DFT results

| Compound | Space group | Method | Remark | Energy of formation [eV per atom] |
|---|---|---|---|---|
| ordered In0.125Ga0.875Sb | P3m1 | LAK | doubtful: it includes the strain energy of another functional's geometry | -0.22 |